{"formula": "cubic Nb3Ru", "sg": "Fm-3m", "xc": "rev-vdW-DF2", "remark": "doubtful: the k-mesh, or the interpolation on it, may be too coarse", "density of states within about 0.4 eV of the Fermi level [states/eV per atom]": 0.619}
{"formula": "tetragonal VPt2Pd", "sg": "P4/mmm", "case": "neutral vacancy on the Pd sublattice, cell size N_atoms = 32", "xc": "HSE03", "density of states within about 0.4 eV of the Fermi level [states/eV per atom]": 0.571, "spin polarisation near the Fermi level [%]": 37.25, "net spin moment of the cell [μB]": 12.07, "largest spin moment on one atom [μB]": 2.040}
{"formula": "monoclinic Ru6Pt", "sg": "C2/m", "case": "neutral interstitial C, cell size N_atoms = 35", "xc": "BEEF-vdW", "density of states within about 0.4 eV of the Fermi level [states/eV per atom]": 0.997}
{"formula": "ZrTi2N", "sg": "Cmmm", "xc": "PBEsol", "density of states within about 0.4 eV of the Fermi level [states/eV per atom]": 0.598}
{"formula": "rock-salt hafnium carbide", "xc": "PBEsol", "density of states within about 0.4 eV of the Fermi level [states/eV per atom]": 0.152}
{"formula": "Pd3NiSb8", "sg": "R-3", "case": "neutral C interstitial, 24-atom cell", "xc": "TM", "density of states within about 0.4 eV of the Fermi level [states/eV per atom]": 0.395}
{"formula": "tetragonal BaIrSnGe", "sg": "P4/nmm", "xc": "LDA", "density of states within about 0.4 eV of the Fermi level [states/eV per atom]": 0.424}
{"formula": "hexagonal molybdenum mononitride", "sg": "P63/mmc", "xc": "AM05", "density of states within about 0.4 eV of the Fermi level [states/eV per atom]": 0.423}
{"formula": "tetragonal Ca2Ru2O7", "sg": "I41/amd", "xc": "rev-vdW-DF2", "density of states within about 0.4 eV of the Fermi level [states/eV per atom]": 0.647}
{"formula": "monoclinic Ba3SrIr4", "sg": "Pm", "xc": "optB88-vdW", "density of states within about 0.4 eV of the Fermi level [states/eV per atom]": 0.562}
{"formula": "Pt3In2", "sg": "P63/mmc", "xc": "mBEEF", "remark": "doubtful", "density of states within about 0.4 eV of the Fermi level [states/eV per atom]": 0.213}
{"formula": "monoclinic Pt5B2", "sg": "C2/c", "xc": "r²SCAN+SOC", "density of states within about 0.4 eV of the Fermi level [states/eV per atom]": 0.371}
{"formula": "cubic CrNi7", "sg": "Fm-3m", "case": "neutral interstitial C, cell size N_atoms = 32", "xc": "PBEsol", "density of states within about 0.4 eV of the Fermi level [states/eV per atom]": 1.489, "spin polarisation near the Fermi level [%]": -3.81, "net spin moment of the cell [μB]": 15.52, "largest spin moment on one atom [μB]": 1.834}
{"formula": "Ba4Rh2AuZn", "sg": "P-6m2", "case": "neutral Au vacancy, 32-atom cell", "xc": "HSE06", "density of states within about 0.4 eV of the Fermi level [states/eV per atom]": 0.585}
{"formula": "tetragonal ZrPd2Au", "sg": "I4/mmm", "xc": "HSE06", "density of states within about 0.4 eV of the Fermi level [states/eV per atom]": 0.271}
{"formula": "SrPd4Si2", "sg": "P42/mnm", "case": "neutral Pd interstitial, 28-atom cell", "xc": "r²SCAN+rVV10", "density of states within about 0.4 eV of the Fermi level [states/eV per atom]": 0.367}